First-principles data

[r2SCAN] Mg3TeO6 (Ia-3): enthalpy of formation = -2.31 eV per atom
[r2SCAN+rVV10] TlSe-type thallium indium selenide: enthalpy of formation = -0.67 eV per atom
[r2SCAN] tricobalt phosphide (Co₃P) (P4/nmm, #129): enthalpy of formation = -0.32 eV per atom
[r2SCAN] ScGa₂ (Imma, #74): enthalpy of formation = -0.62 eV per atom
[r2SCAN] Zr5Fe24 (I-43m): enthalpy of formation = -0.01 eV per atom
[HSEsol] Ga₃AsP₃H₃ (Cmc2₁, #36): enthalpy of formation = -0.26 eV per atom
[r2SCAN+rVV10] CsGa5Sb6 (P42/nnm): enthalpy of formation = -0.26 eV per atom
[r2SCAN] CaIrSi (P4/nmm, #129): enthalpy of formation = -0.88 eV per atom
[r2SCAN] neodymium(III) nitride (NdN) (P6₃mc, #186): enthalpy of formation = -1.53 eV per atom [expt.: NdN (rock salt, Fm-3m): formation enthalpy -327 kJ/mol]
[r2SCAN+U] V₂W₂O₁₁ (Cmm2, #35): enthalpy of formation = -2.21 eV per atom
[r2SCAN] Sr₂CaHf₂Ta₂O₁₂ (P1, #1): enthalpy of formation = -3.46 eV per atom
[r2SCAN] Fe2TaW3O12 (P-1): enthalpy of formation = -2.13 eV per atom